Simulation summary

Within r2SCAN, NbNiSi (space group No. 139) is found to have an average DOS within approximately ±0.2 eV of the Fermi level of 0.647 states/eV per atom, an isotropically averaged Drude plasma energy of 3.410 eV, an ωp (basal plane) of 3.086 eV, an unscreened plasma frequency along c of 3.979 eV, an orientationally averaged ρλ figure of merit of 14.58 10⁻¹⁶ Ω m² and a ρλ figure of merit for basal-plane transport of 18.23 10⁻¹⁶ Ω m².

Within OFR2, Ti2N (space group Pnnm) (on the lattice of Hf2N) is found to have an average DOS within approximately ±0.2 eV of the Fermi level of 0.603 states/eV per atom.

Within PBEsol, TiCu2Al (space group No. 99) is found to have an average DOS within approximately ±0.2 eV of the Fermi level of 0.616 states/eV per atom, an average electron speed at the Fermi level of 3.621 10⁵ m/s, a polycrystalline shear modulus in the Voigt-Reuss-Hill approximation of 46.74 GPa, a Hill-averaged Young's modulus of 126.1 GPa, a single-crystal elastic constant C11 of 165.1 GPa and a single-crystal elastic constant C12 of 125.5 GPa.

Within N12, TiTa2Mo (space group No. 123) is found to have an average DOS within approximately ±0.2 eV of the Fermi level of 1.390 states/eV per atom, an average electron speed at the Fermi level of 3.813 10⁵ m/s, a single-crystal elastic constant C11 of 304.9 GPa, a single-crystal elastic constant C12 of 136.4 GPa, a single-crystal elastic constant C13 of 131.2 GPa and a single-crystal elastic constant C33 of 265.4 GPa.

BaZnNiGa (space group No. 160) was studied in r2SCAN+rVV10, where its average DOS within approximately ±0.2 eV of the Fermi level equals 0.604 states/eV per atom, its average electron speed at the Fermi level equals 4.287 10⁵ m/s, its isotropically averaged Drude plasma energy equals 4.242 eV, its ωp (basal plane) equals 4.951 eV, its unscreened plasma frequency along c equals 2.228 eV and its orientationally averaged ρλ figure of merit equals 16.27 10⁻¹⁶ Ω m².

BeCu2GeTe4 (space group No. 121) was studied in PBEsol, where its average DOS within approximately ±0.2 eV of the Fermi level equals 0.176 states/eV per atom, its polycrystalline shear modulus in the Voigt-Reuss-Hill approximation equals 26.03 GPa, its Hill-averaged Young's modulus equals 67.98 GPa, its single-crystal elastic constant C11 equals 81.11 GPa, its single-crystal elastic constant C12 equals 45.33 GPa and its single-crystal elastic constant C13 equals 47.51 GPa.

Within LDA, HfNbGe2 (space group No. 44) is found to have an average DOS within approximately ±0.2 eV of the Fermi level of 0.906 states/eV per atom and an average electron speed at the Fermi level of 2.622 10⁵ m/s.

Within r2SCAN, BeTe (space group No. 225) is found to have an average DOS within approximately ±0.2 eV of the Fermi level of 0.277 states/eV per atom, an average electron speed at the Fermi level of 6.679 10⁵ m/s and an E − EZB of 589.8 meV/atom.